Computed values

* rhombohedral ZrCl2 (0001) on a cubic CsPbBr3 (100) substrate, coincidence cell 2: r²SCAN+rVV10 with HSE06 band edges barrier height for holes going from ZrCl2 to CsPbBr3 0.364 eV, barrier height for electrons going from CsPbBr3 to ZrCl2 0.710 eV
* cubic Xe (100) on a cubic Ge (100) substrate: r²SCAN+rVV10 with HSE06 band edges barrier height for holes going from Xe to Ge -3.82 eV, barrier height for electrons going from Ge to Xe 2.48 eV
* P-6m2 InSe(0001) on Fm-3m ZrO2(111): r²SCAN+rVV10 with HSE06 band edges barrier height for holes going from InSe to ZrO2 2.11 eV, barrier height for electrons going from ZrO2 to InSe -1.78 eV
* orthorhombic ScGe (010)/inverse perovskite Ti3InN (110): r²SCAN+rVV10 interface separation energy 3.19 J/m2, minimum atom–atom distance between film and substrate 2.55 Å, contact potential difference -0.501 eV
* PdSe2 on In2Se3-tet: r²SCAN+rVV10 with HSE06 band edges (remark: this method failed a lab check: barrier for holes) barrier height for holes going from In2Se3-tet to PdSe2 0.424 eV
* interface of Al0.3125Ga0.6875As0.5P0.5 with GaAs0.9375P0.0625, coherently strained to (001)-oriented GaAs: HSE06+SOC barrier height for electrons going from Al0.3125Ga0.6875As0.5P0.5 to GaAs0.9375P0.0625 -0.165 eV, barrier height for holes going from Al0.3125Ga0.6875As0.5P0.5 to GaAs0.9375P0.0625 -0.317 eV, calculated band gap Eg of Al0.3125Ga0.6875As0.5P0.5 1.84 eV, calculated band gap Eg of GaAs0.9375P0.0625 1.35 eV
* hexagonal Sm (0001)/cubic Ba3SnO (110): r²SCAN+rVV10 interface separation energy 0.796 J/m2, minimum atom–atom distance between film and substrate 3.30 Å, contact potential difference 1.61 eV
* cubic ScAl3 (110)/orthorhombic MoO3 (100) Schottky contact: r²SCAN+rVV10 with HSE06 band edges (remark: this method failed a lab check: a barrier's change between two metals on one substrate) φBn 0.121 eV, φBp 3.08 eV
* body-centered cubic Nb (110)/palmierite-type Ba3P2O8 (0001) Schottky contact: r²SCAN+rVV10 with HSE06 band edges (remark: this method failed a lab check: a barrier's change between two metals on one substrate) φBn 2.85 eV, φBp 4.21 eV
* I-42m Ag2ZnSnS4(001) on Ibam SiS2(110), fit 2: r²SCAN+rVV10 interface separation energy 0.238 J/m2, minimum atom–atom distance between film and substrate 2.70 Å, dipole-induced potential shift at the interface 0.804 eV
* P63/mmc Nb2GaC(0001) on R-3m Ca2Pt3O8(0001): r²SCAN+rVV10 with HSE06 band edges (remark: this method failed a lab check: a barrier's change between two metals on one substrate) φBn 0.755 eV, φBp 2.21 eV
* monoclinic CoGe in #12: r2SCAN meta-GGA heat of formation 0.0 eV/atom